Simulation summary

Q: What does r2SCAN meta-GGA give for monoclinic ordered Mg0.5Cd0.25Zn0.25O (Pm) ([001]–[010] shear strain: +2.25%)?
A: The strain-induced change in total energy is 0.629 meV/atom and the τ_shear is 0.710 GPa.

Task: estimate the rSCAN result for orthorhombic ordered AlP0.25As0.5Sb0.25 (Pmm2) (+2.4% uniaxial deformation along [100]).
Answer: strain-induced change in total energy 4.590 meV/atom and applied uniaxial stress (σ > 0 for tension) 2.570 GPa

Q: What does PET-OMAD-S (machine-learned potential) give for trigonal Ta2WMo2C5 (P3m1) (+3% isotropic strain within the (0001) plane)?
A: The strain-induced change in total energy is 34.31 meV/atom and the mean in-plane stress (negative in compression) is 16.55 GPa.

Q: What does Vashishta (force field) give for orthorhombic SiO2 (Ama2) (-2% isotropic strain within the (100) plane)?
A: The strain-induced change in total energy is 2.340 meV/atom and the mean in-plane stress (negative in compression) is -1.304 GPa.